{"formula": "BaSrZr2O6", "sg": "Amm2", "case": "started as Amm2", "xc": "SevenNet-l3i5 (machine-learned potential)", "E_form [eV/atom]": -3.21}
{"formula": "magnesium thallium indium hydride (Mg2TlInH6)", "sg": "P4/mmm, #123", "case": "+3.6% biaxial strain in the (100) plane", "xc": "PET-OMat-S (machine-learned potential)", "energy relative to the unstrained structure [meV atom⁻¹]": 6.744, "mean biaxial stress (tension positive) [GPa]": 2.153}